Crystal, Space group, Case, Theory, Configurational energy relative to the ordered Cm structure containing 56% unlike pairs [meV atom⁻¹]
ordered Mg0.5Zn0.5O, "Cm, no. 8", Cm atomic arrangement with 44% mixed pairs, DFT (PBEsol), 1.258